DFT results

[PET-OMat-S (machine-learned potential)] Mo3N4W [P3m1]: softest optical mode frequency at q = 0 (negative if unstable) = 48.69 cm^-1
[PBEsol on HSE06 bands + spin-orbit coupling] Mg2SeTe [P4/mmm]: electron mobility averaged over all directions at 300 K = 110.0 cm² V⁻¹ s⁻¹, μe in the basal plane at 300 K = 107.9 cm² V⁻¹ s⁻¹, electron mobility parallel to c at 300 K = 114.1 cm² V⁻¹ s⁻¹
[DFT (r2SCAN)] Cl6FrRu [R-3] (remark: not the ground state): computed bandgap energy = 1.0 eV
[r2SCAN+rVV10] S2Te4Ti3 [P3m1]: volume = 25 A^3/atom
[hybrid DFT (HSE06)] WNbSi [Pmmn] (remark: doubtful: it includes the strain energy of another functional's geometry): formation energy per atom = -0.4 eV/atom
[DFT (LDA)] Ba2O6RuSc [Fm-3m] (remark: not the ground state; doubtful): volume = 13 A^3/atom
[DFT (r2SCAN)] AsIrLa [I41md], +2% biaxial strain in the (100) plane: electronic density of states near the Fermi level (within about 0.2 eV) = 0.535 states/eV per atom, strain-induced change in total energy = 9.383 meV/atom, mean in-plane stress σ∥ (positive = tensile) = 3.322 GPa
[DFT (LDA)] BaCuAlSi2 [I-4m2] (remark: without LO-TO splitting): highest-frequency Γ mode without LO–TO splitting = 368 cm^-1